According to DFT-PBEsol, the band of the C-H stretch of CH3 bonded to three Mo (the higher in wavenumber of 2 such; one mode per cell) at the reacting site after the step Pt(MeCp)Me3 → Pt(MeCp)Me2* + Me* on bare Mo(110) (1.1 nm² cell) (remark: such values missed their lab check in r2SCAN+rVV10; other bonds also changed, which the equation doesn't show; the product may have lower forms) has a band position (harmonic approximation) of 2750 1/cm.
At the r²SCAN+rVV10 level, the band of the bend of OH bonded to Ga (the lower in wavenumber of 2 such; one mode per cell) at the reacting site after the step O-GaMe2* + H2O → O-GaMe(OH)* + CH4 (earlier: GaMe3 binds at O-H and loses Me as CH4) on a-InGaZnO$_4$ with 6.9 surface OH sites per nm² (1.2 nm² surface cell) (remark: such values missed their lab check in r2SCAN+rVV10; one small patch, and a learned potential made the glass; the product may have lower forms) shows a band position (harmonic approximation) of 856 1/cm.